First-principles data

compound  system  theory  remark  result
the reaction CO2* → CO* + O* on Ru(0001) precovered with 9.8 O per nm²  1.02 nm² cell  harmonic transition-state theory on RPBE//rev-vdW-DF2  -  log10(k$_f$/s⁻¹) at 200 °C -3.6; log10(k$_f$/s⁻¹) at 300 °C -1.1; log10(k$_f$/s⁻¹) at 400 °C 0.7; lg(k$_{rev}$/s⁻¹) at 300 °C, site-normalised, unit coverages 1.6; log10 of the reactive sticking coefficient at 300 °C, neglecting site blocking by the layer -16.0
reaction Mo((CH3)3CN)2(N(CH3)2)2* → Mo(CH3C(CH2)(CH3)N)((CH3)3CN)(N(CH3)2)2* + H* on Mo(110) precovered with 1.7 N(CH3)2 per nm²  1.75 nm² cell  harmonic transition-state theory on r²SCAN+rVV10//rev-vdW-DF2  the same calculation in rev-vdW-DF2 missed its lab check on clean surfaces' barriers; may be too fast, as any rise to the separated fragments isn't counted  log10(k$_f$/s⁻¹) at 200 °C 8.5; log10(k$_f$/s⁻¹) at 300 °C 9.2; log10(k$_f$/s⁻¹) at 400 °C 9.8; log10 of the reactive sticking coefficient at 300 °C, neglecting site blocking by the layer 0.0